Relaxed structures from a DFT study of an ordered monolayer of the carboxylic acid C9H18O2 (R-COOH → RCOO* + ½ H2, R = octyl) on bare tetragonal W2N(001), of the β-Mo2N type

They can include metastable forms, forms that only their symmetry keeps from distorting, and reference structures, such as a clean host or a free molecule. Many lattices were held, and may come from another functional. Learned potentials proposed many of the starting structures, and made any amorphous part.

A slab (9 C, 17 H, 4 N, 2 O and 8 W atoms), relaxed in rev-vdW-DF2 with the first 6 atoms held:
40
Lattice="3.0256 -3.0256 0 3.0256 3.0256 0 0 0 36" pbc="T T F"
W 3.026 0 1
N 1.513 -1.513 1.143
W 0 0 1.286
W 1.513 1.513 2.96
N 3.026 0 3.103
W 1.513 -1.513 3.246
N 4.539 -1.511 5.052
W 3.018 3.018 5.135
W 3.011 0.004 5.372
W 1.556 -1.498 7.035
W 4.447 -1.485 7.151
N 3.013 2.962 7.272
O 1.819 -1.327 9.124
O 4.092 -1.261 9.211
C 2.928 -1.124 9.735
H 2.692 0.568 10.875
C 2.812 -0.511 11.104
H 1.851 -0.834 11.54
H 4.911 -0.402 11.613
C 3.958 -0.693 12.092
H 4.054 -1.758 12.367
H 3.643 1.208 13.073
C 3.717 0.14 13.353
H 2.726 -0.125 13.774
H 5.77 0.242 14.042
C 4.773 -0.023 14.446
H 4.835 -1.087 14.741
H 1.406 -1.13 15.385
C 4.482 0.83 15.681
H 3.473 0.577 16.063
H 3.485 -2.11 16.435
C 2.472 -2.357 16.811
H 5.54 -0.393 17.117
H 2.128 -0.428 17.716
C 2.16 -1.487 18.03
H 4.167 1.301 18.39
H 4.181 -1.403 18.857
C 3.154 -1.647 19.179
H 3.163 -2.682 19.56
H 2.902 -0.984 20.021

A slab (9 C, 17 H, 4 N, 2 O and 8 W atoms), relaxed in rev-vdW-DF2 with the first 6 atoms held:
40
Lattice="3.0256 -3.0256 0 3.0256 3.0256 0 0 0 36" pbc="T T F"
W 3.026 0 1
N 1.513 -1.513 1.143
W 0 0 1.286
W 1.513 1.513 2.96
N 3.026 0 3.103
W 1.513 -1.513 3.246
N 4.537 -1.513 5.053
W 0.008 0.007 5.135
W 3.023 0.017 5.372
W 4.522 1.47 7.034
W 4.508 -1.418 7.152
N 0.063 0.013 7.272
O 4.353 1.21 9.121
O 4.285 -1.062 9.212
C 4.152 0.102 9.737
H 2.464 0.311 10.887
C 3.547 0.224 11.108
H 3.849 1.2 11.523
H 3.507 -1.868 11.655
C 3.769 -0.897 12.116
H 4.838 -0.954 12.389
H 1.859 -0.649 13.096
C 2.93 -0.664 13.374
H 3.146 0.35 13.767
H 2.96 -2.703 14.109
C 3.146 -1.681 14.494
H 4.208 -1.662 14.806
H 4.217 1.543 15.396
C 2.252 -1.424 15.707
H 2.405 -0.383 16.054
H 5.38 -0.398 16.536
C 2.485 -2.378 16.879
H 3.537 -2.299 17.213
H 3.53 0.818 17.717
C 4.577 0.91 18.061
H 1.667 -1.065 18.387
H 4.687 -1.076 18.965
C 4.802 -0.018 19.254
H 5.815 0.104 19.67
H 4.081 0.188 20.062

A slab (9 C, 17 H, 4 N, 2 O and 8 W atoms), relaxed in rev-vdW-DF2 with the first 6 atoms held:
40
Lattice="3.0256 -3.0256 0 3.0256 3.0256 0 0 0 36" pbc="T T F"
W 3.026 0 1
N 1.513 -1.513 1.143
W 0 0 1.286
W 1.513 1.513 2.96
N 3.026 0 3.103
W 1.513 -1.513 3.246
N 1.515 1.511 5.049
W 6.041 -0.008 5.141
W 3.035 -0.013 5.372
W 1.529 -1.467 7.048
W 1.539 1.408 7.15
N 5.971 -0.019 7.273
O 1.518 -1.205 9.168
O 1.579 1.074 9.199
C 1.37 -0.074 9.752
H 5.735 0.093 10.9
C 0.765 -0.013 11.124
H 1.073 0.941 11.584
H 3.693 0.903 11.604
C 3.989 1.85 12.091
H 2.03 -1.271 12.354
H 5.125 -0.867 13.094
C 3.169 2.079 13.363
H 0.415 0.041 13.789
H 3.071 0.022 14.042
C 3.339 1.018 14.448
H 4.404 0.952 14.735
H 1.427 1.361 15.4
C 2.494 1.306 15.689
H 2.752 2.313 16.073
H 2.404 -0.725 16.438
C 2.659 0.286 16.815
H 3.723 0.237 17.114
H 0.738 0.64 17.734
C 1.799 0.598 18.04
H 2.048 1.612 18.405
H 1.702 -1.426 18.855
C 1.959 -0.404 19.182
H 2.996 -0.426 19.554
H 1.305 -0.151 20.031

A slab (18 C, 34 H, 12 N, 4 O and 24 W atoms), relaxed in rev-vdW-DF2 with the first 18 atoms held:
92
Lattice="-3.0256 9.0769 0 -6.0513 0 0 0 0 36" pbc="T T F"
W -3.026 0 1
W -6.051 3.026 1
W -3.026 6.051 1
N -1.513 1.513 1.143
N -4.538 4.538 1.143
N -7.564 7.564 1.143
W 0 0 1.286
W -3.026 3.026 1.286
W -6.051 6.051 1.286
W -4.538 1.513 2.96
W -1.513 4.538 2.96
W -4.538 7.564 2.96
N -3.026 0 3.103
N -6.051 3.026 3.103
N -3.026 6.051 3.103
W -1.513 1.513 3.246
W -4.538 4.538 3.246
W -7.564 7.564 3.246
W -0.004 0.009 5.122
N -4.547 1.507 5.059
N -7.558 4.532 5.087
N -4.532 7.573 5.054
W -3.044 3.013 5.158
W -6.03 6.059 5.151
W -6.035 3.013 5.366
W -3.029 6.048 5.367
W -6.043 9.067 5.38
W -1.523 1.501 7.048
W -7.593 7.565 6.983
W -7.534 4.525 7.095
W -4.538 4.569 7.059
W -4.44 1.48 7.17
W -4.526 7.479 7.16
N -6.049 0.003 7.289
N -3.02 3.073 7.317
N -6.112 6.066 7.339
O -1.803 1.35 9.127
O -4.073 1.232 9.217
O -4.32 4.859 9.17
O -4.278 7.134 9.218
C -2.905 1.192 9.757
C -4.159 5.978 9.771
H -1.836 5.008 10.569
H -0.838 0.042 11.054
C -2.821 0.849 11.221
C -3.693 5.953 11.204
H -6.399 8.973 11.349
C -2.527 4.974 11.435
H -2.912 3.94 11.474
H -3.394 6.978 11.469
H -0.875 1.693 11.648
C -1.389 0.719 11.73
H -3.403 1.596 11.794
H -4.543 5.684 11.858
H -6.094 4.082 12.23
H -7.324 6.307 12.575
C -7.808 5.319 12.711
H -8.418 8.42 12.942
C -6.747 4.29 13.101
C -1.312 0.201 13.164
H -4.876 8.311 13.237
H -1.189 3.328 13.341
C -5.925 0.014 13.644
H -5.391 0.982 13.59
H -2.466 5.447 13.553
H -1.846 0.89 13.849
H -4.199 3.462 13.847
H -5.394 5.694 14.044
C -5.894 4.736 14.292
C -4.839 3.714 14.717
H -6.882 7.66 14.809
H -5.341 2.771 15.009
H -3.345 7.562 15.103
C -8.85 8.524 15.058
H -6.556 4.958 15.152
H -2.244 2.911 15.432
H -3.848 0.204 15.507
C -7.411 8.314 15.528
H -3.468 5.142 15.587
H -0.297 0.122 15.764
C -3.958 4.192 15.873
C -2.896 3.171 16.283
H -3.361 2.238 16.641
H -4.598 4.432 16.742
H -5.28 6.935 16.723
H -7.806 6.718 16.931
C -7.31 7.707 16.928
H -2.254 3.555 17.092
C -5.867 7.564 17.411
H -5.369 8.546 17.463
H -7.881 8.333 17.639
H -5.814 7.108 18.412

A slab (18 C, 34 H, 12 N, 4 O and 24 W atoms), relaxed in rev-vdW-DF2 with the first 18 atoms held:
92
Lattice="-3.0256 9.0769 0 -6.0513 0 0 0 0 36" pbc="T T F"
W -3.026 0 1
W -6.051 3.026 1
W -3.026 6.051 1
N -1.513 1.513 1.143
N -4.538 4.538 1.143
N -7.564 7.564 1.143
W 0 0 1.286
W -3.026 3.026 1.286
W -6.051 6.051 1.286
W -4.538 1.513 2.96
W -1.513 4.538 2.96
W -4.538 7.564 2.96
N -3.026 0 3.103
N -6.051 3.026 3.103
N -3.026 6.051 3.103
W -1.513 1.513 3.246
W -4.538 4.538 3.246
W -7.564 7.564 3.246
N -4.536 1.516 5.091
N -7.561 4.555 5.071
W -6.06 6.057 5.074
N -4.54 7.561 5.064
W -2.997 3.034 5.169
W -3.048 9.054 5.167
W -6.061 3.023 5.372
W -3.036 6.048 5.374
W -6.052 9.069 5.363
W -1.493 1.541 7.048
W -4.544 4.56 6.98
W -7.503 7.568 7.039
W -4.549 1.503 7.096
W -1.588 4.452 7.165
N -6.062 5.998 7.205
W -4.549 7.592 7.171
N -3.11 2.996 7.382
N -9.07 9.068 7.352
O -1.156 1.849 9.144
O -7.242 7.703 9.127
O -7.128 4.117 9.182
O -4.971 7.689 9.227
C -6.792 2.96 9.629
C -6.134 7.757 9.769
H -4.816 2.507 10.041
H -5.143 4.967 10.505
C -5.679 2.887 10.642
H -2.393 0.907 11.155
C -5.299 4.209 11.295
C -6.212 7.978 11.261
H -5.893 2.092 11.373
H -3.174 3.861 11.538
H -7.254 8.244 11.505
H -4.205 8.745 11.453
C -5.229 9.058 11.727
H -5.99 7.021 11.766
H -6.152 4.565 11.903
H -3.637 6.249 12.137
C -4.046 4.126 12.169
H -4.158 3.314 12.915
C -3.783 5.45 12.891
H -1.386 2.24 13.037
C -2.275 0.282 13.223
H -6.277 0.933 13.323
H -7.717 5.229 13.288
H -3.285 0.654 13.485
H -4.694 5.726 13.461
C -1.222 1.315 13.624
H -5.15 8.429 13.805
C -2.596 5.438 13.851
H -8.396 7.59 13.89
H -2.713 4.607 14.575
C -2.444 6.756 14.614
H -6.175 3.545 14.761
H -6.374 6.621 15.007
C -1.169 1.682 15.106
H -5.116 2.17 15.103
H -3.375 6.955 15.181
H -2.131 2.138 15.413
C -6.071 2.647 15.403
C -7.309 6.781 15.578
H -1.053 0.766 15.716
H -7.133 8.954 15.697
H -7.39 5.927 16.276
C -7.213 8.084 16.371
H -4.846 4.918 16.485
C -5.97 3.085 16.863
H -3.831 3.508 16.87
H -6.335 8.096 17.036
H -8.11 8.23 16.997
C -4.781 4.013 17.113
H -6.909 3.59 17.158
H -5.888 2.191 17.508
H -4.727 4.337 18.164

A slab (18 C, 34 H, 12 N, 4 O and 24 W atoms), relaxed in rev-vdW-DF2 with the first 18 atoms held:
92
Lattice="-3.0256 9.0769 0 -6.0513 0 0 0 0 36" pbc="T T F"
W -3.026 0 1
W -6.051 3.026 1
W -3.026 6.051 1
N -1.513 1.513 1.143
N -4.538 4.538 1.143
N -7.564 7.564 1.143
W 0 0 1.286
W -3.026 3.026 1.286
W -6.051 6.051 1.286
W -4.538 1.513 2.96
W -1.513 4.538 2.96
W -4.538 7.564 2.96
N -3.026 0 3.103
N -6.051 3.026 3.103
N -3.026 6.051 3.103
W -1.513 1.513 3.246
W -4.538 4.538 3.246
W -7.564 7.564 3.246
W -6.033 0.01 5.145
N -4.533 1.522 5.058
W -3.03 3.035 5.133
N -1.52 4.531 5.057
N -4.533 7.557 5.082
W -6.065 6.034 5.154
W -3.023 0.004 5.363
W -6.04 3.019 5.383
W -3.015 6.032 5.364
W -1.54 1.513 6.986
W -7.564 7.595 7.041
W -4.553 4.528 7.058
W -4.51 7.554 7.089
W -4.517 1.429 7.166
W -7.472 4.506 7.17
N -0.058 0.016 7.329
N -3.023 3.03 7.304
N -6.047 6.099 7.31
O -4.843 4.395 9.147
O -7.388 7.864 9.133
O -4.307 1.064 9.237
O -7.115 4.293 9.219
C -5.953 4.271 9.771
C -7.282 8.972 9.77
H -5.188 7.711 10.744
H -3.956 3.098 11.115
C -6.974 8.851 11.236
H -1.83 0.296 11.277
C -5.902 4 11.255
H -6.532 3.105 11.427
C -5.493 8.488 11.471
H -7.599 8.039 11.639
H -4.204 0.71 11.756
C -4.491 3.784 11.795
H -3.927 4.735 11.758
H -6.425 4.826 11.775
H -3.393 7.006 12.452
C -5.279 7.966 12.892
H -2.545 2.285 12.96
H -5.882 7.045 13.019
H -5.074 2.282 13.24
C -4.476 3.217 13.213
C -3.824 7.66 13.236
H -3.236 8.598 13.215
H -5.683 8.693 13.622
C -3.06 2.921 13.708
H -2.48 3.864 13.747
H -4.981 3.911 13.914
H -7.789 6.089 14.203
H -4.236 6.038 14.599
C -3.668 6.987 14.599
H -1.083 1.298 14.758
H -3.598 1.292 15.025
C -8.27 6.703 14.991
H -7.701 7.654 15.021
C -3.01 2.231 15.069
H -4.139 7.62 15.376
C -1.586 1.917 15.528
H -1.004 2.857 15.584
H -3.513 2.863 15.827
H -6.176 5.108 15.966
H -2.649 5.036 16.294
C -2.087 5.989 16.336
H -5.611 0.28 16.556
C -6.687 5.717 16.731
H -2.093 0.257 16.816
H -6.121 6.658 16.833
C -1.514 1.198 16.875
H -2.578 6.597 17.119
C -6.13 0.899 17.308
H -5.551 1.831 17.42
H -2.016 1.814 17.644
H -6.619 5.178 17.689
H -6.095 0.363 18.268

A slab (18 C, 34 H, 12 N, 4 O and 24 W atoms), relaxed in rev-vdW-DF2 with the first 18 atoms held:
92
Lattice="-3.0256 9.0769 0 -6.0513 0 0 0 0 36" pbc="T T F"
W -3.026 0 1
W -6.051 3.026 1
W -3.026 6.051 1
N -1.513 1.513 1.143
N -4.538 4.538 1.143
N -7.564 7.564 1.143
W 0 0 1.286
W -3.026 3.026 1.286
W -6.051 6.051 1.286
W -4.538 1.513 2.96
W -1.513 4.538 2.96
W -4.538 7.564 2.96
N -3.026 0 3.103
N -6.051 3.026 3.103
N -3.026 6.051 3.103
W -1.513 1.513 3.246
W -4.538 4.538 3.246
W -7.564 7.564 3.246
N -4.527 1.518 5.03
W -6.038 0.02 5.066
W -3.027 3.005 5.094
N -1.519 4.535 5.088
N -4.55 7.588 5.094
W -6.044 6.019 5.183
W -6.052 3.009 5.35
W -3.046 6.091 5.347
W -3.001 0.041 5.352
W -1.473 1.531 7.025
W -4.439 4.598 7.031
W -7.654 7.515 7.032
W -4.614 1.551 7.131
W -1.575 4.649 7.136
N -3.02 2.984 7.227
W -4.601 7.514 7.21
N -3.041 9.052 7.187
N -6.063 6.021 7.392
O -2.853 5.2 8.63
C -2.642 6.674 8.927
O -1.219 1.75 9.11
O -5.007 1.865 9.138
O -3.929 7.226 9.061
C -6.158 1.987 9.702
H -7.281 8.738 9.939
H -6.938 6.168 10.024
C -7.896 6.686 10.224
H -5.323 4.454 10.631
C -7.609 8.081 10.766
H -2.389 6.082 10.976
C -6.191 2.518 11.107
H -4.147 3.225 11.102
H -8.551 8.514 11.158
H -1.165 2.872 11.308
C -5.15 3.621 11.34
H -5.566 7.791 11.386
H -3.183 1.142 11.758
H -5.998 1.675 11.797
C -6.529 8.083 11.849
H -4.181 6.02 12.356
C -3.354 0.367 12.53
H -6.758 7.315 12.614
C -5.176 4.146 12.774
H -3.091 4.693 12.785
H -4.311 0.628 13.027
H -6.161 4.607 12.986
C -4.064 5.159 13.041
H -1.262 0.233 13.066
H -5.073 3.296 13.476
C -2.232 0.423 13.567
H -2.067 2.585 13.59
H -2.896 7.463 14.039
C -2.172 1.755 14.316
H -5.388 8.677 14.295
C -4.009 5.66 14.483
H -7.94 6.078 14.481
H -4.957 6.176 14.732
C -2.832 6.603 14.734
H -6.126 1.662 14.827
H -3.14 1.926 14.83
H -3.939 4.796 15.172
C -1.041 1.835 15.341
H -6.921 4.011 15.376
H -7.612 8.894 15.723
H -1.15 1.009 16.067
C -7.05 3.172 16.08
C -2.747 7.118 16.17
H -6.649 7.482 16.22
H -3.678 7.663 16.416
C -7.591 8.026 16.403
H -1.937 3.345 16.634
H -6.221 3.212 16.804
H -2.704 6.257 16.863
H -7.56 8.409 17.435

A slab (18 C, 34 H, 12 N, 4 O and 24 W atoms), relaxed in rev-vdW-DF2 with the first 18 atoms held:
92
Lattice="-3.0256 9.0769 0 -6.0513 0 0 0 0 36" pbc="T T F"
W -3.026 0 1
W -6.051 3.026 1
W -3.026 6.051 1
N -1.513 1.513 1.143
N -4.538 4.538 1.143
N -7.564 7.564 1.143
W 0 0 1.286
W -3.026 3.026 1.286
W -6.051 6.051 1.286
W -4.538 1.513 2.96
W -1.513 4.538 2.96
W -4.538 7.564 2.96
N -3.026 0 3.103
N -6.051 3.026 3.103
N -3.026 6.051 3.103
W -1.513 1.513 3.246
W -4.538 4.538 3.246
W -7.564 7.564 3.246
W -6.055 0.015 5.066
N -4.552 1.529 5.062
W -3.043 3.007 5.065
N -7.559 4.533 5.061
N -4.526 7.555 5.088
W -6.045 6.031 5.175
W -3.055 5.998 5.34
W -6.078 3.028 5.371
W -6.069 9.063 5.355
W -1.472 1.513 6.963
W -4.474 4.549 7.04
W -7.558 7.623 7.011
W -4.529 1.425 7.178
N -3.023 2.968 7.186
W -1.556 4.577 7.169
W -4.7 7.564 7.184
N -3.079 9.029 7.209
N -6.099 6 7.371
O -5.304 8.397 8.849
O -4.037 0.819 8.967
C -6.758 8.479 8.983
O -4.211 4.502 9.116
O -1.944 4.471 9.22
C -3.112 4.259 9.732
H -3.037 7.155 9.955
C -7.094 7.9 10.341
H -6.654 6.886 10.383
H -3.006 8.813 10.557
H -5.007 2.54 10.688
C -8.578 7.823 10.676
H -2.51 2.762 11.075
C -3.197 3.631 11.096
H -6.566 8.516 11.098
C -4.612 3.197 11.483
H -5.275 4.08 11.512
H -4.617 6.326 11.697
H -2.763 4.332 11.834
C -2.727 7.296 12.096
H -8.173 6.376 12.222
H -6.499 1.378 12.425
H -4.772 7.927 12.416
C -4.177 6.996 12.462
H -4.024 1.559 12.775
C -4.666 2.461 12.82
H -8.356 8.022 12.82
C -6.091 2.055 13.203
H -6.738 2.955 13.192
H -6.183 5.34 13.452
H -4.241 3.099 13.621
C -4.316 6.358 13.844
H -3.696 5.441 13.885
H -1.994 0.316 14.224
C -5.752 6.007 14.225
H -6.374 6.924 14.209
H -5.56 0.475 14.587
C -6.192 1.384 14.572
H -3.889 7.039 14.606
H -2.206 1.922 14.929
C -1.571 1.017 14.97
H -1.703 4.306 15.205
H -5.766 2.06 15.339
H -5.242 4.422 15.6
C -5.868 5.334 15.593
C -7.308 4.975 15.962
H -7.94 5.877 16.017
H -6.589 8.429 16.042
C -1.674 0.397 16.364
H -5.441 6.001 16.365
H -4.073 8.563 16.407
C -3.112 0.057 16.759
H -3.742 0.962 16.771
H -7.365 4.463 16.936
H -1.242 1.098 17.103
H -6.189 8.675 17.758
